Calculated properties

LDA run on rutile-type O2Ru, Zr substituting for Ru, 25% Zr finished: N(E) within ~0.4 eV of EF = 0.658 states/eV per atom